First-principles data

crystal; case; functional; remark; energy to split into adsorbed clusters of 3 and 2 atoms [eV]
Fe_5 cluster on a 1T-HfS2 monolayer; lowest form found, unreacted with the surface; r2SCAN+rVV10; "this method missed its lab check; rests on an intact structure that is metastable against reacting with the surface; the flat form isn't level"; 0.37
Rh5 cluster adsorbed on clean alpha-MoO3(010); lowest form found, unreacted with the surface; PBEsol; "the same calculation in r2SCAN+rVV10 missed its lab check; an atom lies within the surface; includes a change of depth between the clusters"; 1.01
a 5-atom Au cluster on TiN(111), with a full layer of F in the places of the next N; lowest form found, unreacted with the surface; PBEsol; "the same calculation in r2SCAN+rVV10 missed its lab check; a larger cell may hold a lower, longer shape; rests on an intact structure that is metastable against reacting with the surface; an idealized termination"; 2.53